Crystal, System, Functional, Remark, "Ge 3d5/2 binding energy (referenced to the vacuum level of the adsorbate-free surface, calibrated to one measured line) [eV]", Ge 3d5/2 binding energy shift relative to the substrate peak [eV]
clean Ge(100)-p(2×2) with buckled dimers, "surface Ge atom (bonded to 3 Ge, and to O of the adsorbate; 0.6 Å below the adsorbate-free surface's top heavy atom) beside intact adsorbed acetylacetone (enol), coverage = 0.78/nm2", HSE06 ΔSCF on r2SCAN+rVV10 geometries, a 3p hole stands in for the 3d one, 34.21, 0.38